DFT results

crystal	symmetry	theory	splitting of the top two valence bands [eV]
C22H30O6S2	P-1, No. 2	r2SCAN+rVV10	0.82
Sn2Cs2SeS2	C2/m, No. 12	r2SCAN+rVV10	0.69